DFT results

We ran PBE0-D3(BJ)//ωB97X-D3(BJ) on the dissociation of gaseous In(NH₂) into In and NH₂ (remark: not checked against measurements) and found that its bond strength (BDE, 0 K) is 2.95 eV.

When the gas-phase dissociation MoO2(Me-amd)2 → MoO2(Me-amd) + Me-amd (Me-amd: N,N'-dimethylacetamidinato) is calculated with PBE0-D3(BJ)//ωB97X-D3(BJ) (remark: not checked against measurements), the bond strength (BDE, 0 K) is 2.72 eV.

We ran PBE0-D3(BJ)//ωB97X-D3(BJ) on the gas-phase dissociation Ge(OH)(hfac) → Ge(OH) + hfac (hfac: hexafluoroacetylacetonato) (remark: not checked against measurements) and found that its bond strength (BDE, 0 K) is 4.16 eV.

We ran r²SCAN-D4//ωB97X-D3(BJ) on the dissociation of PdOCl into PdO and Cl in the gas phase (remark: not checked against measurements) and found that its bond strength (BDE, 0 K) is 3.51 eV.

When the gas-phase dissociation Pt(MeCp)Me3 → PtMe3 + MeCp is calculated with ωB97M-V//ωB97X-D3(BJ) (remark: not checked against measurements), the bond strength (BDE, 0 K) is 3.26 eV.

When the gas-phase dissociation Ru(CO)4(PF3) → Ru(CO)3(PF3) + CO is calculated with ωB97M-V//ωB97X-D3(BJ) (remark: not checked against measurements), the bond strength (BDE, 0 K) is 1.39 eV.

When the gas-phase dissociation InMe(OMe) → InMe + OCH3 is calculated with CCSD(T)//ωB97X-D3(BJ) (remark: not checked against measurements), the bond strength (BDE, 0 K) is 1.86 eV.

When the gas-phase dissociation MoO2Cl2(OH2) → MoOCl2(OH2) + O is calculated with ωB97M-V//ωB97X-D3(BJ) (remark: not checked against measurements), the bond strength (BDE, 0 K) is 5.31 eV.

When the dissociation of MoS₂ into MoS and S in the gas phase is calculated with PBE0-D3(BJ)//ωB97X-D3(BJ) (remark: not checked against measurements), the bond strength (BDE, 0 K) is 4.52 eV.

When the gas-phase dissociation Hf(OMe)4(AsH3) → Hf(OMe)4 + AsH3 is calculated with B2GP-PLYP-D3(BJ)//ωB97X-D3(BJ) (remark: not checked against measurements), the bond strength (BDE, 0 K) is 0.17 eV.

We ran ωB97M-V//ωB97X-D3(BJ) on the gas-phase dissociation Cu(acac)(NH3) → Cu(NH3) + acac (acac: acetylacetonato) (remark: not checked against measurements) and found that its bond strength (BDE, 0 K) is 4.05 eV.

When the gas-phase dissociation Zn(SMe) → Zn + SMe is calculated with ωB97M-V//ωB97X-D3(BJ) (remark: not checked against measurements), the bond strength (BDE, 0 K) is 0.91 eV.